First-principles data

Q: What does r²SCAN+rVV10 give for an In31RuTe16S32(001) slab (Cm) (remark: may be polar)?
A: The γ_surf is 0.5 J m-2.